Computed values

An O atom (bonded to 2 In and 1 Ga; 2.71 Å from the defect) at an O vacancy holding two H (charge +2; as one H on metal and a hydroxyl; the missing O was bonded to 2 In and 1 Ga; nearest metals Ga at 1.7 Å, In at 2.0 Å, In at 2.4 Å, Ga at 3.3 Å and Zn at 3.8 Å) in low-density amorphous InGaZnO4 (4.75 g/cm³) was studied in HSE06 on r2SCAN geometries (remark: such values missed their lab check; a learned potential made the glass), where its quadrupole coupling C_Q of ¹⁷O equals 5.55 MHz.